DFT results

| formula | case | method | V 3d component of the MO hosting the attached electron after geometry relaxation of the anion [%] | Cl 3p component of the MO hosting the attached electron after geometry relaxation of the anion [%] | r_rms of the extra electron's orbital in the relaxed anion [angstrom] |
|---|---|---|---|---|---|
| gaseous V(SiMe3)Cl3 | name: trichloro(trimethylsilyl)vanadium | ωB97M-V//ωB97X-D3(BJ) | 84 | 14 | 1.2 |